Formula	Space group	Functional	Remark	Mean density of states in a window of roughly ±0.2 eV centred on EF [states/eV per atom]
Y₆Al₂C	Fm-3m	DFT-PBEsol	doubtful: the average over energy may be far from the value at the Fermi level itself, and can even change the other way	0.656
CaScNi2Ga2	P-3m1	DFT-r2SCAN	-	0.692